DFT results

Q: What does ωB97X-D3(BJ) give for gaseous SeO2F2⁺ (doublet, cation of: difluorodioxoselenium)?
A: The highest Hirshfeld spin population among the oxygen atoms is 0.89 and the Hirshfeld ρ_s per F atom is 0.00.

Q: What does r²SCAN + a Boltzmann size-effect model give for RuScSi in Pnma ((001)-oriented single crystal, current in the (001) plane at 90° to [010], completely diffuse boundary scattering at the surfaces) (remark: not checked against measurements; its bulk resistivity comes from a calculation that missed its lab check)?
A: The resistivity of a 5 nm wide square wire at 295 K is 186 micro-ohm cm, the resistivity of a 10 nm wide square wire at 295 K is 158 micro-ohm cm and the resistivity of a 20 nm wide square wire at 295 K is 144 micro-ohm cm.

Task: estimate the r²SCAN-D4//ωB97X-D3(BJ) result for gaseous SiMeCl (name: chloro(methyl)silicon) (remark: this method's mean absolute error is over its lab check's limit).
Answer: adiabatic electron affinity E_ea 1.02 eV

Task: estimate the HSE06 (relaxed in HSE06) result for the O2 interstitial in amorphous In-Zn oxide with a cation ratio of In:Zn = 1:2 (remark: a learned potential made the glass; not checked against measurements, and a related check on crystals missed).
Answer: (0/-2) transition level SD over void-adjacent sites 0.11 eV, (0/-1) transition level SD over void-adjacent sites 0.16 eV and (-1/-2) transition level SD over void-adjacent sites 0.29 eV

Task: estimate the r²SCAN+rVV10 result for the etch step (*O)3SiF + CH3F(g) → (*O)2SiF2 + *OCH3 (CH3F breaking the Si-O back bond) on α-cristobalite SiO2(101) slab terminated by 4.9 single Si–OH groups per nm² of surface (1.63 nm² slab model).
Answer: ΔE_ZPE, adsorbed reactant to TS -0.06 eV, ZPE correction to the transition-state energy relative to the separated reactants -0.02 eV, zero-point vibrational energy (ZPVE) correction to the pre-reaction adsorption energy 0.04 eV and ZPE(product) − ZPE(separated reactants) 0.07 eV

Q: What does r²SCAN+rVV10 give for the Cl2 adsorption complex on clean Ta(110) (coverage 0.81 per nm², reacted: split into 2 × Cl (on Ta), 1 Cl-Cl bond opened)?
A: The Σq_Bader over the original adsorbate atoms is -1.45 e and the adsorbate-induced work-function shift, Δφ is -0.25 eV.

Task: estimate the r²SCAN+rVV10 result for free-standing rs-ZnO(100) (bulk space group Fm-3m, thickness of 8 cation layers) (clean slab) (remark: not checked against measurements; the k-mesh can miss a band edge).
Answer: average ionization potential of the two surfaces 5.26 eV, electron affinity averaged over both surfaces 3.86 eV and computed band gap (counting any surface states) 1.40 eV

Task: estimate the binary-encounter-Bethe (BEB) theory on Hartree-Fock orbitals with an ωB97M-V threshold result for gaseous CH2F2 (name: difluoromethane) (remark: not checked against measurements; its ionization threshold is unsure).
Answer: electron-impact ionisation rate coefficient for Maxwellian electrons at kT = 2 eV 1.3e-17 m³/s, electron-impact ionisation rate coefficient for Maxwellian electrons at kT = 3 eV 1.9e-16 m³/s, electron-impact ionisation rate coefficient for Maxwellian electrons at kT = 5 eV 2.1e-15 m³/s and electron-impact ionisation rate coefficient for Maxwellian electrons at kT = 10 eV 1.7e-14 m³/s

Task: estimate the rev-vdW-DF2 result for the surface reaction Al(CH3)3Cl_ads → Al(CH3)3_ads + Cl_ads on single-crystal Rh(111) (remark: an earlier saddle may be higher; the saddle is mainly another motion than the bond's breaking; further bonds break past the saddle).
Answer: d_TS(Al-Cl), breaking bond 3.39 angstrom, transition-state imaginary-mode wavenumber with immobile slab atoms, sign dropped 41 cm-1, net Bader charge of the adsorbate at the transition state -0.37 e and E_ZPE(TS) − E_ZPE(IS) -0.06 eV

Q: What does optB88-vdW//rev-vdW-DF2 give for an adlayer of RuCp on Ru(0001) (lateral cell area: 1.59 nm²) (remark: not checked against measurements)?
A: The mean energy of formation per adsorbate from Ru(s), CH4(g) and H2(g) at 0.6 per nm² is 4.88 eV, the mean energy of formation per adsorbate from Ru(s), CH4(g) and H2(g) at 1.3 per nm² is 4.92 eV, the mean energy of formation per adsorbate from Ru(s), CH4(g) and H2(g) at 1.9 per nm² is 4.90 eV, the mean energy of formation per adsorbate from Ru(s), CH4(g) and H2(g) at 2.5 per nm² is 4.90 eV, the mean energy of formation per adsorbate from Ru(s), CH4(g) and H2(g) at 3.1 per nm² is 5.05 eV and the mean energy of formation per adsorbate from Ru(s), CH4(g) and H2(g) at 3.8 per nm² is 5.08 eV.

Q: What does B2GP-PLYP-D3(BJ)//ωB97X-D3(BJ) give for dissociative electron attachment to gas-phase HfCl(OH)3 yielding Cl⁻ and Hf(OH)3 (remark: not checked against measurements)?
A: The 0 K thermochemical limit for the reaction is 1.87 eV.

Q: What does harmonic transition-state theory on rev-vdW-DF2 give for the reaction NH3* → NH2* + H* on Mo(110) precovered with 1.8 CH2CHCH2 per nm² (1.12 nm² cell) (remark: this method missed its lab check on clean surfaces' barriers; any barrier to entering the layer is left out)?
A: The decadic logarithm of the reactive sticking coefficient at 300 °C in the absence of blocking by the layer is -0.2.

Task: estimate the r²SCAN+rVV10 result for one Sb atom on free-standing monolayer 1T-HfS2 with one S vacancy in the upper face (where it lands from above, in a periodic sheet of 47 atoms).
Answer: highest occupied molecular orbital (HOMO) energy with respect to the vacuum on the atom's side of the sheet -5.79 eV and energy of the lowest unoccupied state referenced to the atom-side vacuum level -5.36 eV

Task: estimate the LAK on r²SCAN geometries result for an O atom (bonded to 2 In and 1 Ga; 2.87 Å from the defect) at an O vacancy holding one H (charge +1; as H on metal; the missing O was bonded to 1 In and 2 Ga; nearest metals Ga at 1.7 Å, In at 2.2 Å, Ga at 2.8 Å, In at 3.4 Å and Ga at 3.6 Å) in a-InGaO (In:Ga = 1:1) (remark: such values missed their lab check; a learned potential made the glass; includes a lasting rearrangement of the glass).
Answer: C_Q (e²qQ/h) of ¹⁷O 4.94 MHz

Q: What does PBEsol ΔSCF on r²SCAN+rVV10 geometries give for a Ga atom (in C2H6Ga; bonded to 2 C, and to 3 Ir of the surface) of the adsorbed product of the step GaMe3 → GaMe2* + Me* on bare (111)-oriented iridium surface (surface concentration Γ = 0.98 nm⁻²) (remark: its lab check passed, but had no case like this; its calibration, in a metal, may not carry over; the product may have lower forms)?
A: The E_B(Ga 2p3/2) (E_F = 0, calibrated to one experimental line) is 1115.89 eV.

Task: estimate the PBEsol ΔSCF on r²SCAN+rVV10 geometries result for a surface Zr atom (bonded to 6 O and H, and to N of the adsorbate; 1.3 Å below the adsorbate-free surface's top heavy atom) beside the adsorbed product of the step SiMe3(NMe2) → SiMe3* + NMe2* on clean m-ZrO2(-111) (surface concentration Γ = 0.75 nm⁻²) (remark: its lab check passed, but had no case like this; the product may have lower forms; less sure for a transition metal in a compound).
Answer: Zr 3d5/2 binding energy shift relative to the substrate peak -0.16 eV